Simulation summary

When an M-phase (P21/c) Hf0.5Zr0.5O2 (110) film with 8 layers of metal ions and vacuum on both sides (Hf planes alternating with Zr planes, H2O coverage: 4 per 38 Å² cell on each face) is calculated with one-shot HSE06 on r2SCAN+rVV10 orbitals and geometries (remark: not checked against measurements; some molecules are loosely bound and turn easily; sensitive to the arrangement of H; the k-mesh can miss a band edge), the electron affinity (EA) from the bulk conduction band minimum, higher-vacuum-level face is 2.01 eV and the EA (bulk band edge, lower-vacuum-level surface) is 1.90 eV.
We ran r2SCAN+rVV10 on a free-standing (100) film of 8 cation layers cut from tetragonal (P42/nmc) HfO2 (indexed on a 3.6 × 3.6 × 5.2 Å cell, with 2 H2O taken up on each face per 37 Å² cell) (remark: not checked against measurements; sensitive to the arrangement of H; the k-mesh can miss a band edge) and found that its χ (bulk CBM, two-surface average) is 0.30 eV.
We ran one-shot HSE06 on r2SCAN+rVV10 orbitals and geometries on a freestanding ZrO2 membrane with (100) faces and 6 cation layers, derived from the antipolar orthorhombic Pbca polymorph (clean surfaces, biaxial strain ε = +3%, indices of the 10.1 × 5.3 × 5.1 Å bulk cell) (remark: not checked against measurements; it may have no barrier to the lower form; only metastable; the k-mesh can miss a band edge) and found that its χ (bulk CBM, two-surface average) is 3.33 eV.